4H-SiC, nearest-neighbor B_Si–Ge_Si pair, 4H polytype, charge 0, spin 1/2, on the hexagonal site of Si and the hexagonal site of Si, about C1 symmetry, nucleus: Si with 4 C at 1.86 to 1.90 Å, 1.86 Å from the atom with the most spin / PBEsol on HSE06 geometries / Voronoi spin population of the atom: 0.010 electrons